With r²SCAN, we obtain for ScMnCoSi2 (space group No. 119) an average atomic basin volume of scandium from Bader analysis of 10.9 Å³, an average atomic basin volume of manganese from Bader analysis of 12.1 Å³, an average atomic basin volume of cobalt from Bader analysis of 13.8 Å³ and an average atomic basin volume of silicon from Bader analysis of 17.2 Å³. With r²SCAN, we obtain for Ti2Ni2Sn (space group No. 65) an average atomic basin volume of titanium from Bader analysis of 10.8 Å³, an average atomic basin volume of nickel from Bader analysis of 15.0 Å³ and an average atomic basin volume of tin from Bader analysis of 25.0 Å³. Calculations on Pd3Al7 (space group Im-3m) with r²SCAN yield an average atomic basin volume of palladium from Bader analysis of 31.1 Å³ and an average atomic basin volume of aluminum from Bader analysis of 10.4 Å³. Calculations on La2PtSn3 (space group No. 8) with r²SCAN yield an average atomic basin volume of lanthanum from Bader analysis of 24.1 Å³, an average atomic basin volume of platinum from Bader analysis of 28.0 Å³ and an average atomic basin volume of tin from Bader analysis of 27.9 Å³. Calculations on AcTeBr (space group No. 62) with r²SCAN+rVV10 yield an average atomic basin volume of actinium from Bader analysis of 25.4 Å³, an average atomic basin volume of tellurium from Bader analysis of 42.9 Å³ and an average atomic basin volume of bromine from Bader analysis of 30.1 Å³. Calculations on PdAu3Al2 (space group No. 12) with r²SCAN yield an average atomic basin volume of palladium from Bader analysis of 22.4 Å³, an average atomic basin volume of gold from Bader analysis of 20.1 Å³ and an average atomic basin volume of aluminum from Bader analysis of 7.1 Å³. With r²SCAN, we obtain for NaHoP2O7 (space group No. 14) an average atomic basin volume of sodium from Bader analysis of 8.9 Å³, an average atomic basin volume of holmium from Bader analysis of 13.4 Å³, an average atomic basin volume of phosphorus from Bader analysis of 2.8 Å³ and an average atomic basin volume of oxygen from Bader analysis of 16.8 Å³. Calculations on Ta4Mo3Pt (space group No. 47) with r²SCAN yield an average atomic basin volume of tantalum from Bader analysis of 14.8 Å³, an average atomic basin volume of molybdenum from Bader analysis of 17.5 Å³ and an average atomic basin volume of platinum from Bader analysis of 21.1 Å³. With r²SCAN, we obtain for Y5As2O10Br (space group No. 12) an average atomic basin volume of yttrium from Bader analysis of 12.8 Å³, an average atomic basin volume of arsenic from Bader analysis of 13.8 Å³, an average atomic basin volume of oxygen from Bader analysis of 14.1 Å³ and an average atomic basin volume of bromine from Bader analysis of 30.1 Å³. Calculations on Fr2KNbTe4 (space group No. 121) with r²SCAN+rVV10 yield an average atomic basin volume of francium from Bader analysis of 44.8 Å³, an average atomic basin volume of potassium from Bader analysis of 25.1 Å³, an average atomic basin volume of niobium from Bader analysis of 18.6 Å³ and an average atomic basin volume of tellurium from Bader analysis of 57.2 Å³. Calculations on C13H11ClO3 (space group No. 4) with r²SCAN+rVV10 yield an average atomic basin volume of carbon from Bader analysis of 9.3 Å³, an average atomic basin volume of hydrogen from Bader analysis of 6.2 Å³, an average atomic basin volume of oxygen from Bader analysis of 15.1 Å³ and an average atomic basin volume of chlorine from Bader analysis of 29.6 Å³. Calculations on Heusler Fe2MnSi with r²SCAN yield an average atomic basin volume of iron from Bader analysis of 11.0 Å³, an average atomic basin volume of manganese from Bader analysis of 9.5 Å³ and an average atomic basin volume of silicon from Bader analysis of 11.7 Å³. With r²SCAN, we obtain for ZrNbNiP (space group No. 11) an average atomic basin volume of zirconium from Bader analysis of 14.1 Å³, an average atomic basin volume of niobium from Bader analysis of 15.2 Å³, an average atomic basin volume of nickel from Bader analysis of 14.7 Å³ and an average atomic basin volume of phosphorus from Bader analysis of 18.1 Å³. Calculations on C13H12N4O3S (space group No. 11) with r²SCAN+rVV10 yield an average atomic basin volume of carbon from Bader analysis of 8.1 Å³, an average atomic basin volume of hydrogen from Bader analysis of 6.4 Å³, an average atomic basin volume of oxygen from Bader analysis of 18.6 Å³, an average atomic basin volume of nitrogen from Bader analysis of 12.1 Å³ and an average atomic basin volume of sulfur from Bader analysis of 23.4 Å³. Calculations on Sc5TiIn6 (space group Immm) with r²SCAN yield an average atomic basin volume of scandium from Bader analysis of 13.5 Å³, an average atomic basin volume of titanium from Bader analysis of 16.0 Å³ and an average atomic basin volume of indium from Bader analysis of 29.6 Å³. Calculations on Ca3CdON2 (space group P4/mmm) with r²SCAN yield an average atomic basin volume of calcium from Bader analysis of 12.4 Å³, an average atomic basin volume of cadmium from Bader analysis of 24.2 Å³, an average atomic basin volume of oxygen from Bader analysis of 16.5 Å³ and an average atomic basin volume of nitrogen from Bader analysis of 17.3 Å³. Calculations on Lu2Cu2O2SeS (space group P4mm) with r²SCAN yield an average atomic basin volume of lutetium from Bader analysis of 12.8 Å³, an average atomic basin volume of copper from Bader analysis of 12.5 Å³, an average atomic basin volume of oxygen from Bader analysis of 11.8 Å³, an average atomic basin volume of selenium from Bader analysis of 25.8 Å³ and an average atomic basin volume of sulfur from Bader analysis of 21.6 Å³. Calculations on tellurium (Te) (space group No. 186) with r²SCAN+rVV10 yield an average atomic basin volume of tellurium from Bader analysis of 33.6 Å³. With r²SCAN, we obtain for BaTi2F10 (space group No. 15) an average atomic basin volume of barium from Bader analysis of 23.8 Å³, an average atomic basin volume of titanium from Bader analysis of 6.5 Å³ and an average atomic basin volume of fluorine from Bader analysis of 13.9 Å³. Calculations on Zr2Ni9Sb (space group No. 123) with r²SCAN yield an average atomic basin volume of zirconium from Bader analysis of 12.0 Å³, an average atomic basin volume of nickel from Bader analysis of 12.5 Å³ and an average atomic basin volume of antimony from Bader analysis of 16.5 Å³. With r²SCAN, we obtain for BaSrInSn (space group No. 38) an average atomic basin volume of barium from Bader analysis of 32.8 Å³, an average atomic basin volume of strontium from Bader analysis of 24.4 Å³, an average atomic basin volume of indium from Bader analysis of 45.5 Å³ and an average atomic basin volume of tin from Bader analysis of 50.9 Å³. Calculations on Ca6RuSb2 (space group No. 189) with r²SCAN+rVV10 yield an average atomic basin volume of calcium from Bader analysis of 16.4 Å³, an average atomic basin volume of ruthenium from Bader analysis of 55.6 Å³ and an average atomic basin volume of antimony from Bader analysis of 52.2 Å³. Calculations on In2CrZr2S6 (space group No. 12) with r²SCAN yield an average atomic basin volume of indium from Bader analysis of 27.6 Å³, an average atomic basin volume of chromium from Bader analysis of 11.2 Å³, an average atomic basin volume of zirconium from Bader analysis of 12.5 Å³ and an average atomic basin volume of sulfur from Bader analysis of 27.5 Å³. Calculations on zinc gallate (ZnGa2O4) (space group No. 74) with r²SCAN yield an average atomic basin volume of zinc from Bader analysis of 8.1 Å³, an average atomic basin volume of gallium from Bader analysis of 7.9 Å³ and an average atomic basin volume of oxygen from Bader analysis of 12.0 Å³.